Simulation summary

Crystal & Case & Theory & Remark & Anisotropic component (A∥ − A_iso)/2 of the ⁹¹Zr hyperfine tensor [MHz] \\
\hline
monoclinic ZrO₂ & nitrogen at the oxygen position (N_O), charge 0, spin 1/2, on the O site with 3 Zr at a mean 2.09 Å, about C1 symmetry, nucleus: Zr with 6 O at 2.04 to 2.27 Å and 1 N at 2.20 Å, 2.2 Å from the atom with the most spin & DD-PBE0 on HSE06 geometries & this charge is never the stable one; the isotropic part lacks core polarization & 0.54 \\